Task: estimate the r2SCAN0 result for Br6Rb2Zr (Fm-3m).
Answer: calculated band gap 5.0 eV

Task: estimate the GGA-PBEsol result for Cr6CuPt (P-4m2) (SL with (m, n) = (2, 2)).
Answer: calculated band gap 0.0 eV

Task: estimate the r2SCANh result for As3Ga2In2P (Pmm2).
Answer: calculated band gap 0.9 eV

Q: What does rVV10 give for NbSSe (P3m1) (SL with (m, n) = (3, 3))?
A: The calculated band gap is 0.0 eV.

Q: What does HSE06 hybrid DFT give for BaF2PbSb2Zn2 (P2_1/m) (SL with (m, n) = (2, 2))?
A: The calculated band gap is 0.6 eV.

Task: estimate the GGA-PBEsol result for BCCr4 (P4/mbm) (SL with (m, n) = (2, 2)).
Answer: calculated band gap 0.0 eV

Task: estimate the r2SCAN meta-GGA result for Ru6Co4CuNi (P3m1) (2 + 2 superlattice).
Answer: calculated band gap 0.0 eV

Task: estimate the WC result for AlGa2Ni2 (P-3m1).
Answer: calculated band gap 0.0 eV

Task: estimate the r2SCAN meta-GGA result for RuTa5 (Cmmm).
Answer: calculated band gap 0.0 eV

Q: What does r2SCAN+rVV10 give for Se2Ta (R-3m)?
A: The calculated band gap is 0.0 eV.
As measured, Se2Ta (2H, P63/mmc) has a band gap of 0 eV (a metal, no gap).

Q: What does r2SCAN meta-GGA give for Mg3Pt (Pm-3m)?
A: The calculated band gap is 0.0 eV.

Task: estimate the DD-r2SCANH result for BaMgO4 (C2).
Answer: calculated band gap 5.3 eV

Task: estimate the DFT-LDA result for S4TiZr (C2/m).
Answer: calculated band gap 0.0 eV

Q: What does rev-vdW-DF2 give for a sheet of Ag2BrI (bilayer, 180° twist, I on top of Ag)?
A: The calculated band gap is 1.2 eV.

Task: estimate the HSE06 hybrid DFT result for AgBiSe3Sr (P2_1/m).
Answer: calculated band gap 1.6 eV

Q: What does HSE06 hybrid DFT give for DyKO2 (R-3m)?
A: The calculated band gap is 0.0 eV.

Task: estimate the r2SCAN meta-GGA result for Ag2AuPt (R-3m) (SL with (m, n) = (4, 4)).
Answer: calculated band gap 0.0 eV

Task: estimate the MS-B86bl result for SbTa3 (Pm-3n).
Answer: calculated band gap 0.0 eV
In the lab, it shows a band gap of 0 eV (A15, a metal, no gap).

Task: estimate the GGA-PBEsol result for Hf2RuRh (P4/mmm) (3 + 3 superlattice).
Answer: calculated band gap 0.0 eV

Task: estimate the GW (G0W0 from r2SCAN) result for rock-salt SrO (Fm-3m).
Answer: calculated band gap 5.1 eV
Measurements on it find a band gap of 5.8 eV.

Task: estimate the BLYP result for Ca2O6SiZr (P4/mmm) (SL with (m, n) = (2, 2)).
Answer: calculated band gap 3.1 eV

Task: estimate the r2SCAN+SOC result for Mg2TiZn (P4/mmm).
Answer: calculated band gap 0.0 eV

Q: What does PBEsol+DMFT give for A15 Nb3Sn?
A: The calculated band gap is 0.0 eV.
Experiment gives it a band gap of 0 eV (A15, a metal, no gap).

Task: estimate the HSE06 hybrid DFT result for AlGaN2 (R3m) (SL with (m, n) = (1, 1)).
Answer: calculated band gap 4.1 eV

Q: What does r2SCAN meta-GGA give for CoFeRu4Sc6 (Pmmm) (SL with (m, n) = (1, 1))?
A: The calculated band gap is 0.0 eV.

Task: estimate the PBEsol+DMFT result for 1T-NbSe2.
Answer: calculated band gap 0.0 eV
Experiment gives NbSe2 (P63/mmc) a band gap of 0 eV (a metal, no gap).

Q: What does GGA-PBEsol give for LiNaSe6Ta2 (Amm2)?
A: The calculated band gap is 0.8 eV.

Q: What does AM05 give for ZrIn3 (I4/mmm)?
A: The calculated band gap is 0.0 eV.

Task: estimate the HSE06 hybrid DFT result for BaCaOSnSr (Pmm2) (SL with (m, n) = (2, 2)).
Answer: calculated band gap 0.0 eV

Task: estimate the B1WC result for ScInN2 (P-4m2) (1 + 1 superlattice).
Answer: calculated band gap 2.4 eV

Task: estimate the HSE06 hybrid DFT result for BCRu2 (P-6m2) (SL with (m, n) = (1, 1)).
Answer: calculated band gap 0.0 eV

Q: What does r2SCAN meta-GGA give for NiTa (Pmma)?
A: The calculated band gap is 0.0 eV.